DFT results

At the r2SCAN level, Zr6NiGa2 (P-62m) shows a mean atomic volume of 19.9 Å³/atom.
At the r2SCAN level, Y2MgS3 (P-3m1) shows a mean atomic volume of 20.1 Å³/atom.
At the r2SCAN level, Na2AgF4 (P2_1/c) shows a mean atomic volume of 13.5 Å³/atom.
According to r2SCAN, MnGaSi (P4/nmm) has a mean atomic volume of 14.1 Å³/atom.
According to PBEsol, ThCu2Ge2 (I4/mmm) has a mean atomic volume of 17.1 Å³/atom.
At the r2SCAN+rVV10 level, MgGa2SiAs4 (I-42m) shows a mean atomic volume of 22.9 Å³/atom.
According to r2SCAN, CsCu3Te3 (Cmcm) has a mean atomic volume of 30.2 Å³/atom.
According to r2SCAN+rVV10, LaGe3 (R-3m) has a mean atomic volume of 21.7 Å³/atom.
At the r2SCAN level, ScCo2B2 (I4/mmm) shows a mean atomic volume of 10.1 Å³/atom.
According to HSE06, La2W3O12 (C2/c) has a mean atomic volume of 15.3 Å³/atom.
According to r2SCAN, ScRh16Pt7 (Cm) has a mean atomic volume of 14.3 Å³/atom.
According to r2SCAN, La2Pd6Zn (P-3m1) has a mean atomic volume of 18.9 Å³/atom.